Computed values

rev-vdW-DF2 gives substitutional S on the Te site (STe) (site 1 of 3) in HfTe₃ in P2₁/m, no. 11 (1-in-24 replacement) a density of states within about 0.4 eV of the Fermi level of 0.288 states/eV per atom.
r2SCAN meta-GGA gives Ga substituting for Cu in infinite-layer SrCuO2 in P4/mmm (1 in 8) a density of states within about 0.4 eV of the Fermi level of 0.153 states/eV per atom.
vdW-DF2 predicts that a neutral Pd-on-Ca antisite defect (PdCa) in CaPdRhY in F4̄3m, no. 216 (32-atom simulation cell) has a density of states within about 0.4 eV of the Fermi level of 0.479 states/eV per atom.
vdW-DF-C09 predicts that Pb substituting for Ag (site 3 of 4) in Au5Ag4In6 in Cm (1 in 12) has a density of states within about 0.4 eV of the Fermi level of 0.346 states/eV per atom.